compound & space group & system & functional & result \\
\hline
tetragonal PtSiO$_{4}$ & I4$_{1}$md & - & hybrid DFT (HSE06) & net magnetic moment μ 0.00 μ_B/atom \\
orthorhombic MoCaO$_{3}$ & Imma & - & r²SCAN+rVV10 & calculated E$_{gap}$ 0.00 eV \\
orthorhombic TiSO$_{4}$ & Fmm2 & - & r²SCAN+U+rVV10 & net magnetic moment μ 0.00 μ_B/atom \\
tetragonal MoNb$_{2}$O$_{6}$ & P-42$_{1}$m & - & DFT (r2SCAN) & ρ 5.97 g cm⁻³; decomposition energy (negative if stable) 35 meV atom⁻¹; cohesive energy (E$_{coh}$) 6.51 eV per atom \\
tetragonal Mn$_{8}$Ge & I4/mmm & (301) slab & DFT (r2SCAN) & γ$_{surf}$ 1.52 J/m^2 \\
orthorhombic ScZn$_{3}$AgSe$_{5}$ & Pmn2$_{1}$ & - & r²SCAN+rVV10 & ρ 5.53 g cm⁻³; decomposition energy (negative if stable) 49 meV atom⁻¹; cohesive energy (E$_{coh}$) 3.56 eV per atom \\
triclinic Ca$_{5}$C$_{3}$Se$_{3}$ & P-1 & - & the learned potential PET-MAD, at its own relaxed structure and not DFT's & volume V after geometry optimisation with a machine-learned force field 21.14 Å^3/atom; MLIP formation energy (MLIP-relaxed structures) -1.299 eV per atom; ΔE$_{MLIP}$ vs. competing phases (all phases MLIP-relaxed) 95 meV atom⁻¹ \\
monoclinic MnCoNi$_{3}$MgO$_{7}$ & C2/m & - & hybrid DFT (HSE06) & Young's modulus E from the HSE06 hybrid functional 232 GPa; shear modulus calculated with the HSE06 hybrid functional 91 GPa; K$_{HSE06}$ 172 GPa; highest single-crystal Young's modulus over all directions (Y$_{max}$) 269 GPa \\
cubic PdRh$_{3}$Fe$_{4}$ & Im-3m & - & DFT (r2SCAN) & net magnetic moment μ 2.06 μ_B/atom \\
MnO & P-6m2 & - & r²SCAN+U & energy gain of the lowest magnetic state found (collinear or noncollinear) over the trial's own order 4.8 meV per magnetic atom; noncollinear stabilization energy with the crystal structure held fixed 11.5 meV per magnetic atom; relative spin angle θ for the closest neighbors that are not collinear 120 degrees; noncollinear stabilization energy relative to the most stable collinear configuration 4.8 meV per magnetic atom; energy gain of noncoplanar order over the lowest coplanar or collinear state 0.0 meV per magnetic atom; energy of the FM state above the lowest magnetic order (collinear or noncollinear) 135 meV per magnetic atom \\
Mg2P2O6·10H2O & Cm & - & hybrid DFT (HSE06) & calculated E$_{gap}$ 6.00 eV \\
Cs4(OCN)Cl3 & I4mm & - & diffusion Monte Carlo on cohesion (with LDA's fixed nodes) & cohesive energy E$_{coh}$ from diffusion quantum Monte Carlo 4.00 eV per atom \\
monoclinic Al$_{2}$Sr$_{2}$SiO$_{7}$ & P2$_{1}$ & - & DFT (r2SCAN) & G 57 GPa; Young's modulus (Y) 144 GPa \\
cubic Co$_{6}$Mg$_{2}$C & Fm-3m & - & DFT (PBEsol) & ρ 7.06 g cm⁻³; decomposition energy (negative if stable) 89 meV atom⁻¹; total density of states (TDOS) at E$_{F}$ 1.33 per eV per atom \\
tetragonal FeLiAs & P4/nmm & - & DFT (PBEsol) & calculated E$_{gap}$ 0.00 eV \\
tetragonal SnIn$_{2}$CdAs$_{4}$ & I-42m & (102) slab & r²SCAN+rVV10 & γ$_{surf}$ 0.70 J/m^2 \\